Computed values

MgLaNi2P2 (space group P-3m1), (11-20) surface, 4.0 Å film; HSE06 hybrid DFT; work function Φ: 3.32 eV
orthorhombic barium yttrium nickel oxide (BaY2NiO5) (space group Immm), (100)-oriented surface, 5.6-Å-thick slab; r2SCAN meta-GGA (remark: not the ground state); ionization potential: 3.77 eV
tetragonal barium titanium oxide (Ba3Ti2O6) (space group I4/mmm); DFT (PBEsol); C33: 144.4 GPa; C44: 44.47 GPa; polycrystalline Poisson's ratio ν (Hill average): 0.285; longitudinal wave velocity of the polycrystalline aggregate: 5.526 km s⁻¹; transverse acoustic velocity vT in polycrystalline form: 3.029 km s⁻¹; Debye temperature (elastic): 405.1 K
tetragonal Ca-Pt-Pd-Ga compound CaPtPdGa2 (space group P4/nmm), neutral Ga-on-Ca antisite, 30-atom supercell; r2SCAN meta-GGA; DOS near EF (about ±0.4 eV): 0.398 states/eV per atom
monoclinic ordered In2S1.5Se1.5 (space group Pm), 2D sheet, layer number N = 1; HSE06+D3(BJ) (remark: doubtful: it includes the strain energy of another functional's geometry); E_f: -0.59 eV atom⁻¹
trigonal niobium titanium carbide (NbTi2C3) (space group P-3m1); r2SCAN meta-GGA; DOS near EF (about ±0.4 eV): 0.256 states/eV per atom
tetragonal calcium palladium germanide (CaPd4Ge2) (space group P4_2/mnm), (001)-oriented surface, 3.9-Å-thick slab; DFT (PBEsol); DOS near EF (about ±0.2 eV): 0.611 states/eV per atom
monoclinic titanium selenide (Ti2Se) (space group C2/m), (100)-oriented surface, 20.6-Å-thick slab; r2SCAN meta-GGA; work function Φ: 4.14 eV
HfTiNi2Si8 (space group P1), neutral Ni vacancy (5-fold site), 36-atom cell; HSE06 hybrid DFT; DOS near EF (about ±0.4 eV): 0.294 states/eV per atom
YScPd2Ga2 (space group P-3m1); WC; calculated band-gap energy: 0.00 eV
AlB2P2Sb (space group P3m1); PET-OMAD-S (machine-learned potential); atomic volume: 16.5 Å³/atom
monoclinic La-Sc-Zn-Ga compound LaScZn8Ga4 (space group C2/m); r2SCAN+D3(BJ)-ATM; DOS near EF (about ±0.4 eV): 0.288 states/eV per atom; formation energy referenced to the Cmmm phases of ScZn4Ga2 and LaZn4Ga2: 16.29 meV/atom
monoclinic TaW2S4Se2 (space group Cm), 2D sheet, layer number N = 1; HISS (remark: doubtful); work function Φ: 5.68 eV
monoclinic calcium tungsten oxide (CaWO4) (space group C2/c), substitutional Ta impurity at the Ca site, substitution level 1/4; r2SCAN meta-GGA (remark: doubtful); substitution energy E_sub: 5.37 eV
orthorhombic Zr-Sn compound Zr2Sn (space group Pnma); DFT (PBEsol); compression modulus: 115 GPa
BaFeS2O8 (space group P-3), neutral O vacancy (3-fold site), 36-atom cell; DFT (PBEsol); calculated max. energy gap near EF: 1.477 eV; calculated highest occupied to lowest unoccupied eigenvalue gap: 0.123 eV